Simulation summary

Sc2Mg2Ag [I4/mmm, no. 139]
functional: r²SCAN
phonon energy ħω below which 50% of the resistivity ρ(77 K) arises: 5.2 meV

Sc5Ge4 [Pnma, no. 62]
functional: PBEsol
phonon energy ħω below which 50% of the resistivity ρ(77 K) arises: 12 meV